Within HSE06, the (100) surface of SrLaAgSe3 in P21/m (15.3 Å film) is found to have a theoretical smallest direct gap of 2.109 eV.

AlGaInAs3 in P3m1, #156 was studied in r2SCAN, where its theoretical smallest direct gap equals 0.574 eV.

Within HSE06, the (010) surface plane of Si3Ge2Sn in Cm, #8 (film thickness: 4.0 Å, termination: H) is found to have a theoretical smallest direct gap of 2.612 eV and a surface formation energy with respect to the bulk and H2 molecules of 0.189 J/m².

Within HSE06, a sheet of FePb2C6N6 in P-3 (1 layer) is found to have a theoretical smallest direct gap of 4.723 eV.